ZrTi2N3 (zirconium titanium nitride) (C2/c, No. 15) by PBEsol → enthalpy of formation -1.90 eV per atom
Zn2GeSiN4 (Pc, No. 7) by WC → enthalpy of formation -0.73 eV per atom
PbSnTe2 (lead tin telluride) (R-3m, No. 166) by PBE (remark: doubtful: it includes the strain energy of another functional's geometry) → enthalpy of formation -0.33 eV per atom
In2Ga2PSb3 (Amm2, No. 38) by vdW-DF-cx → enthalpy of formation -0.09 eV per atom
MgZnCl4 (C2/m), sheet, 1 layer by PBE+D3 → enthalpy of formation -1.51 eV per atom
Ag2NbAsO6 (R32) by PBEsol → enthalpy of formation -1.00 eV per atom
wurtzite ZnSe (P63mc) by PBEsol → enthalpy of formation -0.66 eV per atom; vs measured: ZnSe (F-43m): formation enthalpy -163 kJ/mol (298 K)
B4AlSb2As3 (Imm2, No. 44) by PET-OMAD-S (machine-learned potential) → enthalpy of formation 0.19 eV per atom
La2PI2 (P-3m1, No. 164), 2D sheet, 1L nanosheet by PET-MAD-S 1.6 (machine-learned potential) (remark: doubtful: it includes the strain energy of another functional's geometry) → enthalpy of formation -1.92 eV per atom
GeSnO4 (C2) by SevenNet-0 (machine-learned potential) → enthalpy of formation -1.49 eV per atom
Ga3As2N (Cmc21) by PW91 (remark: doubtful: it includes the strain energy of another functional's geometry) → enthalpy of formation -0.27 eV per atom
Li2PNbS6 (R3, No. 146) by r2SCAN (remark: doubtful: it includes the strain energy of another functional's geometry) → enthalpy of formation -0.80 eV per atom
SnCuO2 (P4mm) by PBE+D3(BJ) → enthalpy of formation -0.82 eV per atom
GeBiSbTe4 (R3m), sheet, 1 layer by PBE (remark: doubtful: it includes the strain energy of another functional's geometry) → enthalpy of formation -0.14 eV per atom
MgCdZn6O8 (magnesium cadmium zinc oxide) (Cm, No. 8) by PBE (remark: doubtful: it includes the strain energy of another functional's geometry) → enthalpy of formation -1.50 eV per atom
SnGeSi2O8 (Immm, No. 71) by vdW-DF → enthalpy of formation -1.91 eV per atom
BaSrSbVO6 (F-43m, No. 216) by PBEsol → enthalpy of formation -2.40 eV per atom
ilmenite nickel(II) titanate by r2SCAN (remark: not the ground state) → enthalpy of formation -2.48 eV per atom; vs measured: formation enthalpy -1202.4 kJ/mol (298 K)
Sn3Ge7 (Cm) by PBE → enthalpy of formation 0.05 eV per atom
CaBi2 (Cmcm) by PBEsol → enthalpy of formation -0.59 eV per atom
Ag3NO4 (P-43n, No. 218) by PBE+D3 (remark: doubtful: it includes the strain energy of another functional's geometry) → enthalpy of formation 0.01 eV per atom
Co2PBr (P-6m2, No. 187) by PBE → enthalpy of formation -0.13 eV per atom
MgZn2SiO5 (P4/nmm, No. 129) by PBE → enthalpy of formation -2.11 eV per atom
PbGe3 (Cmcm) by PBEsol → enthalpy of formation 0.17 eV per atom
Mg4ZnCdO6 (magnesium zinc cadmium oxide) (Cm, No. 8) by PBEsol → enthalpy of formation -2.22 eV per atom
HfSnS4 (hafnium tin sulfide) (Pc, No. 7) by PBEsol → enthalpy of formation -0.93 eV per atom
InAlO3 (indium aluminum oxide) (C2/m, No. 12) by PBEsol → enthalpy of formation -2.30 eV per atom
Zr2TiC3 (zirconium titanium carbide) (Immm, No. 71) by TPSS (remark: doubtful: it includes the strain energy of another functional's geometry) → enthalpy of formation -0.97 eV per atom
Pb6S3SeTe2 (P2/m, No. 10) by LDA (remark: doubtful: it includes the strain energy of another functional's geometry) → enthalpy of formation -0.52 eV per atom
Na2ReI6 (sodium rhenium iodide) (R-3, No. 148), 2D sheet, 1L nanosheet by PBE (remark: doubtful: it includes the strain energy of another functional's geometry) → enthalpy of formation -0.66 eV per atom
niobium dioxide (P6_3/mmc, No. 194) by PBE+D3(BJ) → enthalpy of formation -2.22 eV per atom; vs measured: NbO2 (I41/a): formation enthalpy -794 kJ/mol
BiSi2TaO8 (I-4m2, No. 119) by LDA (remark: doubtful: it includes the strain energy of another functional's geometry) → enthalpy of formation -2.75 eV per atom